[rev-vdW-DF2] manganese iridium oxide MnIr3O8 in R-3m, no. 166: lattice parameter along the a axis = 6.169 angstrom, length of lattice vector c = 12.80 angstrom, mass per unit volume = 8.970 g/cm3, mean NN distance = 1.978 angstrom, smallest first-neighbour distance of iridium = 2.006 angstrom, longest Ir bond length in the first coordination shell = 2.026 angstrom